r²SCAN-D4//PBE0-D3(BJ) run on the gas-phase reaction SiH2F2 → SiHF + HF (remark: the same calculation in ωB97M-V missed its lab check on main-group barriers; the saddle lies below the separated products) finished: ΔH‡(298 K), single step = 358.4 kJ/mol
PBE0-D3(BJ)//ωB97M-V run on gas-phase reaction AlH2I → AlH + HI (remark: not checked against measurements; the saddle lies below the separated products) finished: one-step activation enthalpy at 298 K = 236.3 kJ/mol
PW6B95-D3(BJ)//ωB97X-D3(BJ) run on gas-phase abstraction reaction of HfI4 with SiH3 to give HfI3 and SiH3I (remark: the same calculation in ωB97M-V missed its lab check on activation energies; the saddle lies below the separated products; a lower saddle may exist; strong spin-orbit coupling is left out) finished: enthalpic barrier at 298 K from infinitely separated reactants along the doublet reaction path = 22.5 kJ/mol
PBE0-D3(BJ)//ωB97X-D3(BJ) run on gas-phase protolysis WH2Cp2 + N2H4 → WH(NH2NH)Cp2 + H2 (remark: the same calculation in ωB97M-V missed its lab check on activation energies) finished: enthalpy barrier at 298 K with respect to the free reactants on the singlet potential energy surface = 243.7 kJ/mol
CCSD(T)//PBE0-D3(BJ) run on the gas-phase reaction SiH3(CH2Ph) → SiH2 + toluene (remark: the same calculation in ωB97M-V missed its lab check) finished: one-step activation enthalpy at 298 K = 283.0 kJ/mol
r²SCAN-D4//PBE0-D3(BJ) run on the gas-phase reaction SiF3(OtBu) → SiF3(OH) + Me2C=CH2 (remark: not checked against measurements) finished: one-step activation enthalpy at 298 K = 183.5 kJ/mol
CCSD(T)//PBE0-D3(BJ) run on gas-phase reaction GeI4 + HF → GeFI3 + HI (remark: not checked against measurements; the barrier from the reactants' complex may be much higher) finished: apparent enthalpy barrier of the single step at 298 K, relative to infinitely separated reactants = 137.0 kJ/mol
r²SCAN-D4//ωB97X-D3(BJ) run on the gas-phase protolysis TaCl5 + HN(CH3)2 → Ta(N(CH3)2)Cl4 + HCl (remark: the same calculation in ωB97M-V missed its lab check on activation energies) finished: enthalpy barrier at 298 K with respect to the free reactants on the singlet potential energy surface = 28.4 kJ/mol
CCSD(T)//PBE0-D3(BJ) run on gas-phase reaction CHF3 → CF2 + HF (remark: the same calculation in ωB97M-V missed its lab check on main-group barriers) finished: ΔH‡(298 K), single step = 306.1 kJ/mol
rev-vdW-DF2//PBE0-D3(BJ) run on gas-phase reaction Al(CH3)2I → Al(CH2)I + CH4 (remark: the same calculation in ωB97M-V missed its lab check on main-group barriers) finished: ΔH‡(298 K), single step = 298.4 kJ/mol
PBE0-D3(BJ) run on the gas-phase reaction Rh(hfac)(C2H4)2 + H2 → RhH(C2H4)2 + Hhfac, hfac: hexafluoroacetylacetonato (remark: not checked against measurements; the saddle lies below the separated products; oxidative addition wasn't searched) finished: apparent enthalpy barrier of the single step at 298 K, relative to infinitely separated reactants = 98.3 kJ/mol, entropy of activation at 298 K and 1 bar (elementary step, from separated reactants) = -97 J/(mol K)
r²SCAN-D4//ωB97X-D3(BJ) run on the gas-phase abstraction WF6 + SiH3 → WF5 + SiH3F (remark: the same calculation in ωB97M-V missed its lab check on activation energies; strong spin-orbit coupling is left out) finished: enthalpic barrier at 298 K from infinitely separated reactants along the doublet reaction path = 19.8 kJ/mol
PBE0-D3(BJ) run on gas-phase reaction CH3N(CH3)CH2CHNCH3 → HN(CH3)2 + CH2CHNCH2 (remark: the same calculation in ωB97M-V missed its lab check on main-group barriers) finished: ΔH‡(298 K), single step = 291.4 kJ/mol, single-step activation entropy at 298 K and 1 bar = -23 J/(mol K)
ωB97M-V//ωB97X-D3(BJ) run on protonolysis reaction MoF6(g) + HCl(g) → MoClF5(g) + HF(g) (remark: this method missed its lab check on activation energies; part of the path wasn't followed, so the barrier may be higher) finished: enthalpy barrier at 298 K with respect to the free reactants on the singlet potential energy surface = 91.6 kJ/mol
ωB97M(2)//PBE0-D3(BJ) run on gas-phase reaction SeH(NMe2) → Se + HNMe2 (remark: not checked against measurements; the products need a change of spin) finished: one-step activation enthalpy at 298 K = 139.0 kJ/mol
ωB97M-V//PBE0-D3(BJ) run on the gas-phase reaction AlMe2(NHEt) → AlHMe2 + HN=CHMe (remark: not checked against measurements; the saddle lies below the separated products) finished: one-step activation enthalpy at 298 K = 145.8 kJ/mol, single-step barrier height in Gibbs free energy at 298 K and 1 bar = 151 kJ/mol, single-step barrier height in Gibbs free energy at 500 K and 1 bar = 153 kJ/mol, single-step barrier height in Gibbs free energy at 700 K and 1 bar = 154 kJ/mol
PW6B95-D3(BJ)//ωB97X-D3(BJ) run on metathesis reaction AlCl3 + SiH2I2 → AlCl2I + SiH2ClI in the gas phase (remark: not checked against measurements) finished: enthalpy barrier at 298 K with respect to the free reactants on the singlet potential energy surface = 24.4 kJ/mol
r²SCAN-D4//ωB97X-D3(BJ) run on gas-phase abstraction reaction of WF6 with CH3 to give WF5 and CH3F (remark: the same calculation in ωB97M-V missed its lab check on activation energies; the saddle lies below the separated products; strong spin-orbit coupling is left out) finished: enthalpic barrier at 298 K from infinitely separated reactants along the doublet reaction path = 48.7 kJ/mol
PW6B95-D3(BJ)//ωB97X-D3(BJ) run on metathesis reaction WF6 + Al(CH3)3 → W(CH3)F5 + Al(CH3)2F in the gas phase (remark: not checked against measurements) finished: enthalpy barrier at 298 K with respect to the free reactants on the singlet potential energy surface = 12.3 kJ/mol
PBE0-D3(BJ) run on gas-phase reaction As(OiPr)3 + NH3 → As(NH2)(OiPr)2 + iPrOH (remark: not checked against measurements; the barrier from the reactants' complex may be much higher) finished: apparent enthalpy barrier of the single step at 298 K, relative to infinitely separated reactants = 89.6 kJ/mol, entropy of activation at 298 K and 1 bar (elementary step, from separated reactants) = -157 J/(mol K)
r²SCAN-D4//PBE0-D3(BJ) run on gas-phase reaction Rh(iPr-amd)(C2H4)2 + NH3 → Rh(NH2)(C2H4)2 + HiPr-amd, iPr-amd: N,N'-diisopropylacetamidinato (remark: not checked against measurements; the saddle lies below the separated products; the barrier from the reactants' complex may be much higher) finished: apparent enthalpy barrier of the single step at 298 K, relative to infinitely separated reactants = -7.3 kJ/mol
CCSD(T)//PBE0-D3(BJ) run on the gas-phase reaction AsH2(OSiMe3) → AsH + SiMe3(OH) (remark: not checked against measurements; the products need a change of spin) finished: one-step activation enthalpy at 298 K = 213.7 kJ/mol
r²SCAN-D4//PBE0-D3(BJ) run on gas-phase reaction BMe2(nBu) → BHMe2 + C4H8, C4H8: 1-butene (remark: the same calculation in ωB97M-V missed its lab check; the saddle lies below the separated products) finished: one-step activation enthalpy at 298 K = 131.1 kJ/mol
ωB97M-V//PBE0-D3(BJ) run on gas-phase reaction Al(CH3CH(CH2)CH3)F2 → Al(CH3)F2 + CH3CHCH2 (remark: this method missed its lab check on main-group barriers) finished: ΔH‡(298 K), single step = 154.6 kJ/mol
PW6B95-D3(BJ)//ωB97X-D3(BJ) run on gas-phase reaction MoOF4 + Si(OCH3)(OSiH3)3 → MoO(CH3O)F3 + SiF(OSiH3)3, second reactant: a molecular model of a methoxy group; surface modeled: silica (remark: not checked against measurements) finished: enthalpy barrier at 298 K with respect to the free reactants on the singlet potential energy surface = -10.2 kJ/mol
r²SCAN-D4//ωB97X-D3(BJ) run on the gas-phase ligand exchange MoO2Cl2 + SiH2Cl2 → MoH(O)2Cl + SiHCl3 (remark: not checked against measurements) finished: enthalpy barrier at 298 K with respect to the free reactants on the singlet potential energy surface = 96.7 kJ/mol
PW6B95-D3(BJ)//ωB97X-D3(BJ) run on gas-phase oxidative addition Rh(C2H4)2(acac) + NH3 → RhH(C2H4)2(acac)(NH2), acac: acetylacetonate (remark: the same calculation in ωB97M-V missed its lab check on activation energies) finished: enthalpy barrier at 298 K with respect to the free reactants on the singlet potential energy surface = 170.4 kJ/mol
ωB97M(2)//PBE0-D3(BJ) run on the gas-phase reaction SnEt4 → SnHEt3 + C2H4 (remark: not checked against measurements) finished: one-step activation enthalpy at 298 K = 319.4 kJ/mol
r²SCAN-D4//PBE0-D3(BJ) run on gas-phase reaction CoCp2 + HF → CoCpF + CpH (remark: not checked against measurements; the saddle lies below the separated products; a ground state's spin is unsure; the products need a change of spin; the barrier from the reactants' complex may be much higher) finished: apparent enthalpy barrier of the single step at 298 K, relative to infinitely separated reactants = 69.7 kJ/mol
CCSD(T)//PBE0-D3(BJ) run on gas-phase reaction Al(CH3CH(CH3)O)(C2H5)2 → AlH(CH3CH(CH3)O)(C2H5) + C2H4 (remark: the same calculation in ωB97M-V missed its lab check on main-group barriers) finished: ΔH‡(298 K), single step = 153.1 kJ/mol
ωB97M-V//ωB97X-D3(BJ) run on gas-phase reaction MoOF4 + cyclo[NHSiH2NHSiH2] → MoO(NHSiH2NHSiH2F)F3, second reactant: a molecular model of a silazane ring of two Si; surface modeled: silicon nitride (remark: not checked against measurements; a structure keeps a stray imaginary mode) finished: enthalpy barrier at 298 K with respect to the free reactants on the singlet potential energy surface = -42.0 kJ/mol
PBE0-D3(BJ) run on gas-phase reaction SiH2(NEt2)2 → SiH3(NEt2) + EtN=CHMe (remark: not checked against measurements) finished: one-step activation enthalpy at 298 K = 287.8 kJ/mol, single-step entropy of activation, ΔS‡, at 298 K and 1 bar = -10 J/(mol K)